First-principles data

Cu2CdSnO4 (P-3m1), +0.75% biaxial strain in the (0001) plane
functional: PW91
density of states within about 0.2 eV of the Fermi energy: 0.576 states/eV per atom
highest spin moment of any atom: 0.000 Bohr magnetons

orthorhombic Ru3Pt (#25)
functional: PBEsol
density of states within about 0.2 eV of the Fermi energy: 1.069 states/eV per atom
average Fermi velocity: 3.872 10⁵ m/s

cubic KBiNb2O6 (#225)
functional: PBE
density of states within about 0.2 eV of the Fermi energy: 0.374 states/eV per atom

MnCo2Ni (P4/mmm)
functional: optB88-vdW
density of states within about 0.2 eV of the Fermi energy: 1.613 states/eV per atom
average Fermi velocity: 2.166 10⁵ m/s
spin polarisation in the vicinity of the Fermi level: 36.84 %
highest spin moment of any atom: 2.341 Bohr magnetons

tetragonal BaCuRuAs2 (#119)
functional: r2SCAN
density of states within about 0.2 eV of the Fermi energy: 0.664 states/eV per atom

tetragonal ordered Na0.5Li0.5FeSb (#99), in the NaLiFe2As2 lattice
functional: PBEsol
density of states within about 0.2 eV of the Fermi energy: 0.781 states/eV per atom
highest spin moment of any atom: 1.304 Bohr magnetons

FeB-type hafnium monosilicide, uniaxial strain ε = +1% along [100]
functional: PBEsol
density of states within about 0.2 eV of the Fermi energy: 0.231 states/eV per atom
energy relative to the unstrained structure: 0.937 meV per atom
σ (uniaxial, tension positive): 1.823 GPa

hexagonal NbMoS2Se2 (#187), (0001)-plane biaxial strain: +3%
functional: PBE+D3(BJ)
density of states within about 0.2 eV of the Fermi energy: 0.515 states/eV per atom
energy relative to the unstrained structure: 23.39 meV per atom
mean in-plane stress σ∥ (positive = tensile): 6.280 GPa

BP (Fm-3m)
functional: PBEsol
density of states within about 0.2 eV of the Fermi energy: 0.374 states/eV per atom
average Fermi velocity: 10.94 10⁵ m/s
E − EWZ: 972.5 meV per atom

tetragonal Hf2N (dihafnium nitride) (#136), (001)-plane biaxial strain: +3.6%
functional: AM05
density of states within about 0.2 eV of the Fermi energy: 0.434 states/eV per atom

Ti2P4S (P-6m2)
functional: PW91
density of states within about 0.2 eV of the Fermi energy: 0.680 states/eV per atom

cubic Ag (silver) (#229)
functional: rev-vdW-DF2
density of states within about 0.2 eV of the Fermi energy: 0.287 states/eV per atom
average Fermi velocity: 13.72 10⁵ m/s
C11: 91.09 GPa
C12: 99.30 GPa
C44: 61.92 GPa

trigonal TiNbV2N4 (#156), (0001)-plane biaxial strain: -1.5%
functional: r2SCAN
density of states within about 0.2 eV of the Fermi energy: 0.432 states/eV per atom

A15 Mo3Sn (Pm-3n)
functional: LAK
density of states within about 0.2 eV of the Fermi energy: 0.560 states/eV per atom

tetragonal MnCoPd3Ni3 (#115), (001)-plane biaxial strain: -2%
functional: PBE
density of states within about 0.2 eV of the Fermi energy: 1.079 states/eV per atom
spin polarisation in the vicinity of the Fermi level: -64.71 %
highest spin moment of any atom: 3.781 Bohr magnetons
energy relative to the unstrained structure: 7.850 meV per atom
mean in-plane stress σ∥ (positive = tensile): -4.863 GPa

rhombohedral Bi2O3 (bismuth oxide) (#167), in the Cr2O3 lattice
functional: LDA
density of states within about 0.2 eV of the Fermi energy: 0.062 states/eV per atom

rhombohedral TiVCSi (#160)
functional: r²SCAN+D3(BJ)
density of states within about 0.2 eV of the Fermi energy: 0.793 states/eV per atom
average Fermi velocity: 2.890 10⁵ m/s

trigonal Ga3N2Sb (#156), (0001)-plane biaxial strain: +2.25%
functional: LDA
remark: doubtful: the k-mesh, or the interpolation on it, may be too coarse
density of states within about 0.2 eV of the Fermi energy: 0.187 states/eV per atom

cubic Nb4N (#221)
functional: PBEsol
density of states within about 0.2 eV of the Fermi energy: 0.957 states/eV per atom

tetragonal AgAlO2 (silver aluminate) (#107), under an applied pressure of 8 GPa
functional: r²SCAN+D3(BJ)
density of states within about 0.2 eV of the Fermi energy: 0.179 states/eV per atom
average Fermi velocity: 3.197 10⁵ m/s

FeCoAl2 (Fm-3m)
functional: PBEsol
remark: doubtful
density of states within about 0.2 eV of the Fermi energy: 0.792 states/eV per atom

tetragonal Sr2CdTeS6 (#87)
functional: rSCAN
density of states within about 0.2 eV of the Fermi energy: 0.152 states/eV per atom

CeZrNi4 (F-43m)
functional: LDA
density of states within about 0.2 eV of the Fermi energy: 1.480 states/eV per atom

orthorhombic PdPt3 (#47)
functional: TPSS
density of states within about 0.2 eV of the Fermi energy: 1.770 states/eV per atom
average Fermi velocity: 3.062 10⁵ m/s